Calculated properties

* ordered KCaAs0.25P0.75 [Pmm2]: r²SCAN configurational energy (I4mm ordering taken as zero) 0.088 meV/atom
* PdMoWV [P4/nmm]: HISS (remark: doubtful: it includes the strain energy of another functional's geometry) configurational energy (I4mm ordering taken as zero) 55.53 meV/atom
* FeMnSr3O7 [Cmcm]: HSE12s (remark: not the ground state; doubtful: it includes the strain energy of another functional's geometry) configurational energy (I4mm ordering taken as zero) -7.241 meV/atom
* Ru2SrGeAs [Fmm2], Fmm2 ordering: LDA (remark: doubtful: it includes the strain energy of another functional's geometry) configurational energy (I4mm ordering taken as zero) 0.879 meV/atom